Computed values

Crystal  Space group  Case  experimental value  Functional  Remark  Result
Zr3Si3N8  R-3m  -  -  DFT (PBEsol)  -  volume 11 Å³ per atom
Ag1 Au4 Ni1  P4/mmm  -  -  r²SCAN+rVV10  -  volume 16 Å³ per atom
Al2 In2 N7 Sc3  R-3m  biaxially strained by +2% in the (0001) plane  -  PBE0  -  volume 11 Å³ per atom
Li2O  Fm-3m  -1.5% biaxial strain in the (110) plane  unstrained Li2O (Fm-3m): refractive index 1.644 (at 589.3 nm, 293 K)  HSE06+BSE  -  binding energy of the lowest direct exciton 0.981 eV; energy of the lowest bright exciton 6.292 eV; refractive index at 589 nm with excitons 1.821
Ba2NCl  R-3m  -  -  RPA@r²SCAN  -  energy of formation -1.5 eV per atom
Ag1 Sb1 Sn2  P4/mmm  -  -  WC  -  energy of formation 0.1 eV per atom
Hf1 Ir1 Pd1 Sc1  F-43m  -  -  HSE06 hybrid DFT  -  density of states within about 0.2 eV of the Fermi level 0.397 states/eV per atom; mean Fermi velocity 6.404 10⁵ m/s; shear modulus (Hill average) 46.92 GPa; Young's modulus (Hill average) 128.9 GPa; elastic constant C11 208.4 GPa; elastic constant C12 151.2 GPa
Hf2ZrIr6Pt3  C2/m  +1.5% biaxial strain in the (001) plane, other dimensions held  -  DFT (PBEsol)  without LO-TO splitting  top optical phonon 209 cm⁻¹
Br1 Cl1 Cu1 Li4 N1  Imm2  -  -  DSH  -  calculated smallest direct gap 3.872 eV
Ga2S3 (gallium sesquisulfide)  R-3c  -  Ga2S3 (Cc): band gap 2.8 eV  HSE06 hybrid DFT  -  calculated smallest direct gap 1.744 eV
Ba1 Nb2 O8 Ti1  P-3m1  -3% axial strain in the [11-20] direction  -  DD-r²SCANH  -  calculated smallest direct gap 5.633 eV
Al2 B3 N5  R3m  biaxially strained by -2.25% in the (0001) plane  -  DFT-LDA  -  energy relative to the unstrained cell 17.53 meV/atom; mean in-plane stress, positive in tension -16.98 GPa
Ga1 In3 N5 Sc1  R3m  biaxially strained by -2.25% in the (0001) plane  -  HSE06 hybrid DFT  -  calculated band gap 1.5 eV
β-Sn  I41/amd  +1% biaxial strain in the (110) plane  -  GFN1-xTB (tight binding)  -  energy relative to the unstrained cell 2.660 meV/atom; mean in-plane stress, positive in tension 1.959 GPa
As1 Bi1 Rb4 Sb4  Fmm2  -  -  PET-MAD-S 1.6 (machine-learned potential)  doubtful: it relaxed to a cell whose proportions differ from the given one's by over 8%  bulk modulus 11 GPa
Hf3 In2 Zn2 Zr1  I4mm  -  -  PET-OMAD-S (machine-learned potential)  -  energy of formation -0.3 eV per atom
Mn1 O2 Zn1  P-4m2  -  -  r²SCAN+rVV10  -  density of states within about 0.4 eV of the Fermi level 0.130 states/eV per atom; spin polarisation near the Fermi level 97.29 %; largest spin moment on one atom 4.175 μB; energy of mixing from ZnO and MnO in the F-43m structure -14.61 meV/atom
ZnCdP4  Pc  +1.5% shear strain between [010] and [001]  -  r2SCAN meta-GGA  without LO-TO splitting  top optical phonon 469 cm⁻¹
Ca2 Cu1 La1  P4mm  -  -  HSE06 hybrid DFT  -  energy of formation 0.0 eV per atom
Cd3 Se1 Te2  P-3m1  -  -  HSE06 hybrid DFT  -  volume 26 Å³ per atom
La1 Pt2 Ti1 Zn1  I-4m2  biaxially strained by +0.75% in the (100) plane  -  r²SCAN+SOC  -  density of states within about 0.2 eV of the Fermi level 0.953 states/eV per atom
Be3 Mg1 Se1 Te3  R3m  uniaxial strain ∥ [0001]: -2.4%, transverse dimensions constant  -  DFT (PBEsol)  -  calculated band gap 1.3 eV
Mo2 Zn1  P-3m1  -  -  r2SCAN meta-GGA  -  energy of formation 0.1 eV per atom
Sn2STeSe2  Cm  -  -  PET-MAD-S 1.6+D3(BJ) (machine-learned potential)  doubtful: it relaxed to a cell whose proportions differ from the given one's by over 8%  lowest optical phonon at the zone centre (negative if imaginary) 50.86 cm⁻¹